formula; space group; functional; remark; result
manganese palladium phosphide MnPdP; P-62m, No. 189; r2SCAN meta-GGA; -; "mean Bader basin volume (Mn) 10.1 Å³; mean Bader basin volume (Pd) 15.7 Å³; mean Bader basin volume (P) 15.2 Å³"
BaCaGa intermetallic; I4mm, No. 107; r2SCAN meta-GGA; metallic, and in good metals electrons carry most of the heat; "electronic thermal conductivity by Wiedemann Franz at 300 K 16 W/(m K); bulk over shear modulus 1.46; longitudinal sound speed 3.28 km/s; transverse sound speed 1.96 km/s; mean sound speed 2.17 km/s; Debye temperature 195 K; minimum lattice thermal conductivity 0.37 W/(m K)"